Simulation summary

1. gas-phase ion-pair dissociation e⁻ + SnHBr → SnBr⁺ + H⁻ + e⁻: CCSD(T)//ωB97X-D3(BJ) (remark: not checked against measurements) Eth (thermochemical, 0 K) 8.87 eV
2. dissociative electron ionisation of an isolated TiOF molecule into TiO⁺, atomic fluorine and 2 outgoing electrons: CCSD(T)//ωB97X-D3(BJ) (remark: not checked against measurements; some of this molecule's thresholds have a large triples correction) Eth (thermochemical, 0 K) 12.76 eV
3. gas-phase DEA channel PO(OH)2 + e⁻ → PO(OH)⁻ + OH: ωB97M-V//ωB97X-D3(BJ) (remark: not checked against measurements) Eth (thermochemical, 0 K) 2.01 eV
4. dissociative attachment process e + CoH2F → F⁻ + CoH2 in the gas phase: B2GP-PLYP-D3(BJ)//ωB97X-D3(BJ) (remark: not checked against measurements; a ground state's spin is unsure; a species has a lower, rearranged form) Eth (thermochemical, 0 K) -0.01 eV
5. the gas-phase dissociative electron attachment e⁻ + MoCl5(OH) → MoCl4(OH) + Cl⁻: ωB97M-V//ωB97X-D3(BJ) (remark: not checked against measurements; far from the other functionals) Eth (thermochemical, 0 K) -2.60 eV
6. gas-phase dissociative ionization e⁻ + Ru(Me-amd)2(CO) → Ru(Me-amd)(CO)⁺ + Me-amd + 2 e⁻, Me-amd: N,N'-dimethylacetamidinato: B2GP-PLYP-D3(BJ)//ωB97X-D3(BJ) (remark: not checked against measurements) Eth (thermochemical, 0 K) 10.41 eV
7. electron-impact cracking of AlH2(OSiH3) gas to AlH2⁺ + SiH3O + 2e⁻: r²SCAN-D4//ωB97X-D3(BJ) (remark: not checked against measurements) Eth (thermochemical, 0 K) 12.83 eV
8. gas-phase ion-pair formation e⁻ + Pt(cod) → Pt⁻ + cod⁺ + e⁻, cod: 1,5-cyclooctadiene: r²SCAN-D4//ωB97X-D3(BJ) (remark: not checked against measurements) Eth (thermochemical, 0 K) 8.97 eV